Simulation summary

Hf2Ti4In3 [C2/m], (100) surface, 20.7 Å film / MS-B86bl / DOS near EF (about ±0.2 eV) 0.899 states/eV per atom
rhombohedral W3P2N [#155] / r2SCAN / DOS near EF (about ±0.4 eV) 0.484 states/eV per atom / Hill-averaged shear modulus GH 110.0 GPa / Young's modulus E in the Hill approximation 291.9 GPa / frequency of the highest optical mode at Γ in the computed cell 444.9 1/cm / energy relative to the composition-weighted average of WN and WP in their P-6m2 forms 230.1 meV per atom / Hill-averaged Poisson ratio 0.327
TaNi4Cu [F-43m], neutral Cu vacancy, 24-atom cell / PBEsol / DOS near EF (about ±0.4 eV) 0.730 states/eV per atom
rhombohedral ordered ZrSe0.25S1.75 [#160] / GW (G₀W₀@r2SCAN) / calculated bandgap 1.25 eV
Hg3STe2 [Imm2], (100) surface, 8.9 Å film / r2SCAN+D4 / ionization potential (IP) 5.32 eV
triclinic Ga2Al2TeSe5 [#1] / PBEsol / direction-averaged hole mass mh (harmonic mean) 0.323 m_e / energy relative to the composition-weighted average of GaAlTe3 and GaAlSe3 in their Cc forms 10.36 meV per atom
monoclinic PdSiS2Se [#12], Bi_{Se}, site fraction 1/6 / HSE03 (remark: doubtful) / calculated maximum gap around the Fermi energy 0.731 eV
orthorhombic Hf3Zr2Mn(100) surface [#65], 9.7 Å thick film / rev-vdW-DF2 / vacuum work function 4.07 eV